{"formula": "bare Co(0001) slab", "case": "surface Co atom (bonded to 9 Co, and to F of the adsorbate; 0.1 Å above the adsorbate-free surface's top heavy atom; one of 7 alike) beside reacted SF6 (split into F4S (on Co) and 2 × F (on Co)), areal coverage of 1.19 per square nanometer", "xc": "r2SCAN ΔSCF on r2SCAN+rVV10 geometries", "remark": "its lab check passed, but had no case like this; other products may be lower; about the mean of a spin-split line", "Co 2p3/2 core-level shift with respect to the substrate line [eV]": -0.12, "initial-state contribution to the Co 2p3/2 core-level shift relative to the substrate peak [eV]": -0.17, "Co 2p3/2 final-state shift vs. the substrate line [eV]": 0.05}